First-principles data

With r2SCAN, we obtain for CsRb2PdF6 in No. 14 a theoretical E_g (direct) of 1.13 eV.

Calculations on SrMnO2Cl in Cmcm with r²SCAN+U yield a formation energy relative to the convex hull of 0.0 meV/atom and a density of 3.79 g/cm³.